First-principles data

compound  symmetry  method  result
Gd1 P1 Pt1  P-6m2  DFT-r2SCAN  resistivity times mean free path along worst axis 25.0 ×10⁻¹⁶ Ω m²; spin polarisation of current 31 %
Ni4 Pt1 Sn1  P6/mmm  DFT-r2SCAN  resistivity times mean free path along worst axis 9.61 ×10⁻¹⁶ Ω m²; spin polarisation of current 31 %
Bi3 Pt2 Te1  P-3m1  r²SCAN+rVV10  resistivity times mean free path along worst axis 22.4 ×10⁻¹⁶ Ω m²
C4 Pd1 Sc3  Immm  DFT-r2SCAN  resistivity times mean free path along worst axis 46.5 ×10⁻¹⁶ Ω m²
Bi3 Rh1 Sr3  C2/m  r²SCAN+rVV10  resistivity times mean free path along worst axis 115 ×10⁻¹⁶ Ω m²
Al2 Ba1 Si2  Pnma  DFT-r2SCAN  resistivity times mean free path along worst axis 434 ×10⁻¹⁶ Ω m²
Au1 Rh5 Zr6  Immm  DFT-r2SCAN  resistivity times mean free path along worst axis 12.9 ×10⁻¹⁶ Ω m²
Co5 P2 Zr1  Immm  DFT-r2SCAN  resistivity times mean free path along worst axis 46.1 ×10⁻¹⁶ Ω m²
Al5 Nb1 Pd4  P4/mmm  DFT-r2SCAN  resistivity times mean free path along worst axis 17.4 ×10⁻¹⁶ Ω m²
Bi3 In4 Mg2  P-1  r²SCAN+rVV10  resistivity times mean free path along worst axis 23.9 ×10⁻¹⁶ Ω m²
ScHf2Ni4Ge4  Immm  DFT-r2SCAN  resistivity times mean free path along worst axis 30.2 ×10⁻¹⁶ Ω m²
Pd9 V1 Zn2  P4/mmm  DFT-r2SCAN  resistivity times mean free path along worst axis 30.0 ×10⁻¹⁶ Ω m²
Al3 Rh2 Y2  C2/m  DFT-r2SCAN  resistivity times mean free path along worst axis 22.2 ×10⁻¹⁶ Ω m²
Ag4 Zn5  I4/mmm  DFT-r2SCAN  resistivity times mean free path along worst axis 8.83 ×10⁻¹⁶ Ω m²
Ag6 Au1 Sb1  P4/mmm  DFT-r2SCAN  resistivity times mean free path along worst axis 13.8 ×10⁻¹⁶ Ω m²
Pd1 Pt3 Ti2  Cmmm  DFT-r2SCAN  resistivity times mean free path along worst axis 24.4 ×10⁻¹⁶ Ω m²; spin polarisation of current -6 %